HfO2 (polar orthorhombic, No. 29) doped with Lu and Ta on 3.12% and 3.12% of the cation sites respectively, fully relaxed (zero stress), one Hf30LuTaO64 SQS realization, single ferroelectric domain, Voigt axes 1 ∥ long lattice vector and 3 ∥ P counted from fluorite; DFT-PBEsol (remark: not checked against measurements); C11 387 GPa; C22 396 GPa; C33 385 GPa; C23 131 GPa; C13 117 GPa; C12 151 GPa